| Crystal | Space group | System | Functional | Formation energy [eV] |
|---|---|---|---|---|
| Sc₆Ge₂PTe₃ | C2/m | neutral V_Te defect (site 1 of 2), 36-atom cell, from the pure elements | PET-MAD-S 1.6 (machine-learned potential) | 3.71 |